Simulation summary

Calculations on Ga5PAs3Sb (space group R3m) (+2.25% axial strain along [11-20] at fixed cross-section) with DFT (PBEsol) (remark: without LO-TO splitting) yield an ω_max(Γ) of 342 cm^-1.
Calculations on KAgZn3O4 (space group Cm) (+1.6% biaxial strain in the (010) plane) with r2SCAN meta-GGA (remark: without LO-TO splitting) yield an ω_max(Γ) of 584 cm^-1.